First-principles data

[TASK] HfYNO₂ in I2₁2₁2₁, P = 5 GPa: calculated direct gap Eg,dir = 4.222 eV
[r2SCAN] Co₂IrNb in Amm2, +2% strain applied along the [010] axis: calculated Eg = 0.00 eV
[HSE06] Lu₂Si₂S₇ in C2/m: V/N = 23.7 Å^3/atom
[HSE06] B2 LaSb: electronic density of states near the Fermi level (within about 0.2 eV) = 0.407 states/eV per atom, average electron speed at the Fermi level = 4.558 10⁵ m/s
[PBEsol] Sc5GeSeS4 in C2/m, +2.4% biaxial strain in the (010) plane: V/N = 20.3 Å^3/atom
[M11-L] ZnAg₂Pt₆ in Fmmm, (001)-plane biaxial strain: +3.6%: electronic density of states near the Fermi level (within about 0.2 eV) = 0.511 states/eV per atom
[PBEsol] AuPd₂Te₆ in P-31m: V/N = 24.4 Å^3/atom
[PBEsol] ordered ZrIn₀.₅Al₀.₂₅Ga₀.₂₅ in Cmmm: electronic density of states near the Fermi level (within about 0.4 eV) = 0.672 states/eV per atom
[LAK] TaOF2 in P4/mmm: electronic density of states near the Fermi level (within about 0.2 eV) = 0.461 states/eV per atom, average electron speed at the Fermi level = 4.326 10⁵ m/s
[SevenNet-l3i5 (machine-learned potential)] CoLuGe₃ in I4mm (remark: without LO-TO splitting): highest phonon wavenumber at q = 0 (without LO–TO splitting) = 321 cm⁻¹
[PBEsol] In₃V₂Hf₃ in Immm (remark: without LO-TO splitting): highest phonon wavenumber at q = 0 (without LO–TO splitting) = 267 cm⁻¹
[PBEsol] Rb₂AsSiH in P2₁/m: orientationally averaged effective hole mass (harmonic average) = 0.435 m_0, GH = 8.85 GPa, VRH-averaged elastic modulus E = 23.51 GPa, isotropic Poisson ratio (VRH) = 0.328, vL (polycrystal) = 3.194 km s⁻¹
[PET-OMat-S (machine-learned potential)] SnPb₅S₅Se in Pm: enthalpy of formation = -0.53 eV/atom
[r2SCAN+rVV10] PbPt₅P in P4/mmm, (110)-plane biaxial strain: +2.4%: V/N = 16.8 Å^3/atom
[PBEsol] AgZn2AlSe4 in Pm (remark: without LO-TO splitting): highest phonon wavenumber at q = 0 (without LO–TO splitting) = 386 cm⁻¹
[Stillinger-Weber (force field)] ordered Cd₀.₂₅Hg₀.₇₅S₀.₅Te₀.₅ in R3m, -1% strain applied along the [1-100] axis: V/N = 29.0 Å^3/atom
[MACE-MPA-0 (machine-learned potential)] Sc₅AsS₄ in Immm: V/N = 18.2 Å^3/atom
[optB86b-vdW] Al₄InN₂As₃ in I-4m2: calculated Eg = 0.00 eV
[rVV10] C₁₀Br₂₂ in P-1 (remark: doubtful: the cells may differ in a second way, such as a distortion that only some of them made, so their differences needn't come from the stated change): theoretical density = 3.980 g/cm^3, mean nearest-neighbor separation = 1.826 Å, lattice parameter a = 6.481 Å, b-axis length = 6.613 Å, unit-cell parameter c = 19.74 Å, average distance from the Br site to its first coordination shell = 1.980 Å
[WC] Ni₃VSe₄ in P-42m, (001)-plane biaxial strain: +1%: electronic density of states near the Fermi level (within about 0.2 eV) = 1.032 states/eV per atom
[r2SCAN] Al₅Ir₂NiCo₂ in P-1, P-1 ordering (remark: doubtful: the cells may be in different spin or electronic states, so their differences needn't come from the stated change): energy relative to the ordered Cm structure = 20.15 meV per atom
[r2SCAN+D3(BJ)] HgLi₂SiS₂Se₂ in Fmm2: CBM effective mass = 0.22 m_0
[HSE06+D3] Te₂Se in R3m, P = 0.5 GPa: calculated direct gap Eg,dir = 1.031 eV
[PBEsol+DMFT] Co₂N in P-31m: maximum PM-phase persistent d-shell moment = 0.323 Bohr magnetons, largest instantaneous d-shell magnetic moment = 1.551 Bohr magnetons, QP mass enhancement = 1.702